- YPt<sub>3</sub>Ge (yttrium platinum germanide) [P4mm, #99]: DFT (r2SCAN) computed band gap 0.00 eV
- phosphorus pentasulfide [P-1, #2]: r²SCAN+D4 bulk modulus 9 GPa